Computed values

Sr4Nb2O9 in P1, no. 1 / r2SCAN shifted to the HSE06 gap / photon energy at which the direct absorption coefficient reaches 1 μm⁻¹: 4.98 eV / calculated absorption onset relative to the band gap: 0.38 eV / photon energy at which the direct absorption coefficient reaches 10 μm⁻¹: 5.50 eV / direct absorption coefficient at 589 nm: 0.00 per μm / ideal solar cell efficiency for a 0.5 μm thick absorber with direct absorption only: 0.0 %
Sr2CoRu3Si4 in P-4m2, no. 115 / r²SCAN / average interband ε₂ between 800 and 2500 nm: 22